Calculated properties

Calculations on a free-standing (111) film of 6 cation layers cut from polar orthorhombic (Pca21) ZrO2 (polar axis c, 1×2 cell, with 2 × (OH⁻ added on the positive face and H⁺ added on the negative face), doped with 2 Y for Zr and 1 O vacancy per 92 Å² cell, dopants in the outermost cation layer at the polarization's positive face) with r²SCAN+rVV10 (remark: not checked against measurements) yield a doping reaction energy (reactant: bixbyite Y2O3, by-product: monoclinic ZrO2) of -0.940 eV per Y.